Computed values

SrAuZn in Pnma was studied in GGA-PBEsol, where its speed of sound (shear waves, polycrystal) equals 1.526 km/s and its Debye temperature Θ_D from the average sound velocity equals 179.8 K.
The neutral point defect Vac_Mg in RbMgBO3 in P213 (24-atom supercell, referenced to the pure elements) was studied in HSE06 hybrid DFT (remark: doubtful: it includes the strain energy of another functional's geometry), where its ΔE_f equals 9.51 eV.
Within GGA-PBEsol, the point defect Se_Te (site 3 of 5) in MgHg3ZnTe5 in Cm (1/15 substitution) (remark: doubtful: it relaxed to a cell whose proportions differ from the given one's by over 8%) is found to have a substitution energy E_sub of -0.07 eV.
Within MS1, the (11-20) surface of SrAuP in P-6m2 (10.6 Å film) (remark: doubtful: it includes the strain energy of another functional's geometry) is found to have a specific surface energy of 0.79 J/m^2.